{"compound": "WHfSi", "space_group": "Pnma", "system": "Ga_Si, 1/8 substitution", "method": "r²SCAN", "average DOS within approximately ±0.4 eV of the Fermi level [states/eV per atom]": 0.333}
{"compound": "AcNaTe2", "space_group": "R-3m", "system": "(11-20) slab, 7.1 Å thick", "method": "N12-SX", "remark": "doubtful: it includes the strain energy of another functional's geometry", "surface formation energy [J m⁻²]": 0.6}
{"compound": "TaNi4Al5", "space_group": "P4/mmm", "system": "(110) surface, 8.0 Å film", "method": "SCAN+rVV10", "remark": "doubtful", "average DOS within approximately ±0.2 eV of the Fermi level [states/eV per atom]": 0.584}
{"compound": "V5Sn", "space_group": "Cmmm", "method": "PET-OMAD-S (machine-learned potential)", "V/N [Å3/atom]": 14}
{"compound": "Pt6FeV2", "space_group": "P-62m", "method": "r²SCAN", "remark": "not the ground state", "lattice parameter a [Å]": 7.420, "c lattice constant [Å]": 2.727, "density [g/cm3]": 16.97, "mean nearest-neighbour (NN) spacing [Å]": 2.628, "shortest nearest-neighbor distance [Å]": 2.590}
{"compound": "MoCu2Cl6", "space_group": "R-3", "method": "PBEsol+SOC", "average DOS within approximately ±0.2 eV of the Fermi level [states/eV per atom]": 0.477, "highest spin moment of any atom [μB]": 1.761, "largest single-atom μ_orb (magnitude) [μB]": 0.065}
{"compound": "aluminum niobate", "space_group": "C2/c", "method": "vdW-DF-cx", "directionally averaged hole effective mass (harmonic mean) [m_e]": 1.101}
{"compound": "Ga2Co4Nb4SbAs", "space_group": "I-4", "method": "GAM", "remark": "doubtful: it includes the strain energy of another functional's geometry", "ΔEf [eV atom⁻¹]": 0.0}
{"compound": "NbTa2Sb", "space_group": "P4_2/mmc", "system": "Cr_Nb, 1/8 substitution", "method": "r²SCAN", "average DOS within approximately ±0.4 eV of the Fermi level [states/eV per atom]": 0.455}
{"compound": "Co3Ru3Ta2", "space_group": "P4mm", "system": "Ru_Co[0] (next to 4 Co, 4 Ru and 4 Ta), 32 atoms/cell", "method": "MVS", "average DOS within approximately ±0.4 eV of the Fermi level [states/eV per atom]": 1.094}
{"compound": "SnPd8", "space_group": "I4/mmm", "method": "r²SCAN", "V/N [Å3/atom]": 15}
{"compound": "BaGa4", "space_group": "I4/mmm", "method": "PBEsol", "ΔEf [eV atom⁻¹]": -0.5}